Calculated properties

NaMgAs (space group P4/nmm), temperature: 900, bands: hse06, carriers: holes, doping: 19; AMSET without the carriers' screening of phonons (r²SCAN's bands fitted to HSE06's, with spin-orbit coupling); Seebeck coefficient with 10¹⁹ holes per cm³ at 900 K by AMSET: 542 μV/K; peak power factor with holes at 900 K by AMSET: 10.8 μW/(cm K²); peak power factor with holes at 900 K by AMSET along the best axis: 15.5 μW/(cm K²); ratio of the best axis's peak power factor with holes at 900 K by AMSET to the worst axis's at that doping: 10.4; peak figure of merit with holes at 900 K for an assumed lattice: 0.67
N<sub>4</sub>SiTa<sub>3</sub> (space group Pm-3m); r²SCAN; bulk modulus: 295 GPa
Cs<sub>4</sub>KNiO<sub>4</sub> (space group P2<sub>1</sub>/c); r²SCAN+U, from the elastic constants; longitudinal sound speed of a polycrystal: 2.63 km/s; shear sound speed of a polycrystal: 1.32 km/s; Debye temperature from the elastic constants: 146 K
Ac<sub>2</sub>Ge<sub>2</sub>O<sub>7</sub> (space group P2<sub>1</sub>2<sub>1</sub>2<sub>1</sub>), temperature: 300; Boltzmann equation in r²SCAN; mean lattice thermal conductivity in r2SCAN at 300 K: 1.15 W/(m K); lattice thermal conductivity in its worst direction at 300 K by the Boltzmann equation in r2SCAN: 1.09 W/(m K); ratio of the best direction's lattice thermal conductivity to the worst's at 300 K by the Boltzmann equation in r2SCAN: 1.16; mean width of the phonons, as a share of their frequency, at 300 K by the Boltzmann equation in r2SCAN: 4.09 %; share of the lattice thermal conductivity that is tunnelling between modes at 300 K by the Boltzmann equation in r2SCAN: 32.40 %